First-principles data

We ran r²SCAN on an O atom (bonded to 3 Ga; 2.51 Å from the defect) at interstitial H (charge -1; as a hydroxyl; nearest metals Ga at 2.5 Å, Zn at 2.6 Å, Ga at 2.7 Å, Zn at 2.8 Å and Ga at 3.0 Å) in amorphous Ga-Zn-O with Ga:Zn = 5:1 (remark: not checked against measurements; a learned potential made the glass; metals trap two of the electrons; without the cell's charged background, about 0.2 eV higher per unit of positive charge; with the core hole its sign may differ) and found that its initial-state O 1s binding-energy shift (relative to its element's mean in the defect-free film) is 0.38 eV and its initial-state O 1s binding-energy shift (relative to the same atom without the defect) is 0.45 eV.

We ran r²SCAN on an O atom (bonded to 1 In and 2 Ga; 3.82 Å from the defect) at an O vacancy holding one H (charge +1; as H on metal; the missing O was bonded to 1 Ga and 3 Zn; nearest metals Zn at 1.6 Å, Ga at 2.3 Å, Zn at 2.5 Å, Ga at 3.0 Å and Zn at 3.2 Å) in amorphous oxide with a metal composition of In:Ga:Zn = 1:3:6 (remark: not checked against measurements; a learned potential made the glass; without the cell's charged background, about 0.2 eV higher per unit of positive charge; with the core hole its sign may differ) and found that its initial-state O 1s binding-energy shift (relative to its element's mean in the defect-free film) is 0.34 eV and its initial-state O 1s binding-energy shift (relative to the same atom without the defect) is 0.12 eV.

We ran r²SCAN on an O atom (bonded to 3 Ga; 3.02 Å from the defect) at interstitial H (charge +1; as a hydroxyl; nearest metals Ga at 2.4 Å, Ga at 2.4 Å, Ga at 2.8 Å, Zn at 2.9 Å and Ga at 3.0 Å) in amorphous oxide with a metal composition of In:Ga:Zn = 1:4:1 (remark: not checked against measurements; a learned potential made the glass; without the cell's charged background, about 0.2 eV higher per unit of positive charge; with the core hole its sign may differ) and found that its initial-state O 1s binding-energy shift (relative to its element's mean in the defect-free film) is -0.03 eV and its initial-state O 1s binding-energy shift (relative to the same atom without the defect) is -0.10 eV.

When an O atom (bonded to 2 Ga and 1 Zn; 2.98 Å from the defect) at interstitial H (charge -1; as a hydroxyl; nearest metals Zn at 2.2 Å, Ga at 2.5 Å, Zn at 2.5 Å, Zn at 2.7 Å and Ga at 3.0 Å) in amorphous Ga-Zn-O with Ga:Zn = 1:1 is calculated with r²SCAN (remark: not checked against measurements; a learned potential made the glass; metals trap two of the electrons; without the cell's charged background, about 0.2 eV higher per unit of positive charge; with the core hole its sign may differ), the initial-state O 1s binding-energy shift (relative to its element's mean in the defect-free film) is -0.14 eV and the initial-state O 1s binding-energy shift (relative to the same atom without the defect) is -0.12 eV.